First-principles data

crystal  space group  system  method  remark  result
monoclinic ZrO2  P21/c  Si on Zr's site next to a vacancy of O, charge -1, spin 1/2, on the O site with 3 Zr at a mean 2.09 Å, about C1 symmetry, nucleus: O with 3 Zr at 2.06 to 2.12 Å, 2.89 Å from the atom with the most spin  r2SCAN on HSE06 geometries  -  oxygen-17 quadrupole coupling constant (QCC) 0.95 MHz; atomic spin population (Voronoi partitioning) 0.039 electrons
chlorinated rutile TiO2(110), with 2.6 terminal Cl and 2.6 bridging Cl per nm²  -  recoil ejection of Cl from the surface, outermost Cl atom with 1 Cl-Ti bond to the surface, recoil along the outward surface normal, 1.15 nm² cell, 0 K  r2SCAN molecular dynamics  not checked against measurements; from the kinematics of one elastic head-on hit from behind, so not a sputtering threshold  minimum incident He ion energy to reach the recoil threshold 12.4 eV; minimum incident Ne ion energy to reach the recoil threshold 4.91 eV; minimum incident Ar ion energy to reach the recoil threshold 4.56 eV; minimum incident Kr ion energy to reach the recoil threshold 5.43 eV; minimum incident Xe ion energy to reach the recoil threshold 6.78 eV; threshold incident electron energy E_th for knock-on ejection 68.7 keV
Y- and W-codoped o-ZrO2 (Pca2₁), Y at 6.25% and W at 3.12% of the cation sublattice  -  fully relaxed, one Zr29Y2WO64 SQS, lowest unconstrained polarization switching pathway found for 32 f.u.  HSE06 on r2SCAN+rVV10 geometries  -  theoretical E_gap (at the transition state) 4.44 eV
P diffusion along the coincidence-site-lattice interface between Cu(111) and N-terminated WC-structured TaN(0001)  -  4:3 supercell match, relative rotation 30°, with the strain (-0.6% and -0.6%) applied to TaN  PBEsol  the same calculation in r2SCAN missed its lab check; an idealized interface  segregation energy relative to the most stable site in bulk Cu (negative = favourable) -0.49 eV
2H-AlN  -  Hf-Zn pair (Hf_Al–Zn_Al), charge -1, spin 1/2, about Cs symmetry, nucleus: Al with 4 N at 1.87 to 1.91 Å, 3.26 Å from the atom with the most spin  PBEsol on HSE06 geometries  -  aluminum-27 nuclear quadrupole coupling eQV_zz/h 3.17 MHz; atomic spin population (Voronoi partitioning) 0.013 electrons
the first intermediate in the aqueous cleavage of the Ge-N bond of GeF3-NHGe(OH)3 (a cluster model of the oxidised surface of a nitride of Ge) by H3PO4  -  3 further explicit waters, etchant at 1 mol/L, associative path; at this point: adduct  B3LYP-D4/C-PCM  -  interatomic distance r(Ge-N) for the bond to the departing group 1.804 Å; length of the new Ge-O bond 1.942 Å; angle of the new bond relative to the bond to the leaving group 88 °
InGaZnO4 (R3m) containing 1.4×10²¹ cm⁻³ of Te_In defects (11.1% of In sites)  -  Ga and Zn on separate crystal planes, periodically arranged neutral dopants, cell fixed to the undoped r2SCAN one, site point group m, spin-orbit interaction omitted  r2SCAN  not checked against measurements; another form is close in energy, and other methods may prefer it  doped-to-undoped band velocity ratio at the Fermi surface, corrected for supercell band folding 0.91; spectral weight of the band crossing E_F after unfolding 85 %; Te band character at E_F 4.3 %; replaced-atom character of the undoped band at the Fermi surface 3.0 %
amorphous In-Ga-Zn oxide (In:Ga:Zn = 1:4:1)  -  In atom (bonded to 5 O at 2.08 to 2.20 Å), defect-free, quenched sample 3  r2SCAN  such values missed their lab check, which had only other elements; a learned potential made the glass  ¹¹⁵In quadrupolar coupling constant C_Q 237 MHz; electric field gradient asymmetry parameter 0.74
monoclinic HfO2  P21/c  Nb on Hf's site next to interstitial H, charge -1, spin 1/2, about C1 symmetry, nucleus: Hf with 7 O at 2.01 to 2.27 Å, 3.9 Å from the atom with the most spin  r2SCAN on HSE06 geometries  -  atomic spin population (Voronoi partitioning) 0.006 electrons
amorphous gallium-zinc oxide (1:1 Ga:Zn)  -  O atom (neighbours Ga at 1.81 Å (which has 4 O), Zn at 1.88 Å (4 O), Zn at 1.96 Å (4 O)), quenched structure 5, no defects, broadening of 1 eV, energy axis shifted so the ZnO peak matches experiment  r2SCAN with half a core hole  such values missed their lab check; a learned potential made the glass  onset energy of the oxygen K-edge NEXAFS spectrum at the 0.25 Mb level 532.50 eV; spectral centroid E_c of the oxygen K-edge absorption in the range 528 to 548 eV 539.09 eV; O K-edge XAS peak position (only peak) 537.2 eV
PH3 on clean NiO(100)  -  non-dissociative adsorption, θ = 0.73 nm⁻²  r2SCAN+rVV10  no Hubbard U  energy cost of deforming the surface to its adsorbed geometry 0.11 eV; deformation energy of the adsorbate 0.03 eV; interaction energy between the distorted adsorbate and distorted surface -0.96 eV; nonlocal correlation contribution to the adsorption energy (dispersion) -0.19 eV; ZPE change on adsorption 0.07 eV; largest harmonic wavenumber of the adsorbed species 2428 cm^-1
neutral Ge–O bond hydrolysis in GeH(SiH3)2–OH (SiGe cluster model) in water  -  microsolvated by 3 additional waters, in pure water, associative channel  ωB97M-V/C-PCM//B3LYP-D4  this method missed its lab check; in ωB97M-V/SMD it lies below a neighboring minimum, so is no barrier from that side  ΔG‡(TS1) relative to separated reactants (Ge–O formation + 2 H transfers, 25 °C) 103.0 kJ mol⁻¹; ΔG(TS2, Ge–O cleavage + 2 H transfers) vs. separated reactants at 25 °C 102.6 kJ mol⁻¹